| Crystal | Symmetry | Method | Remark | Hole effective mass (harmonic mean over directions) [m0] |
|---|---|---|---|---|
| orthorhombic Mg3BeC8 | Immm | rVV10 | doubtful | 1.762 |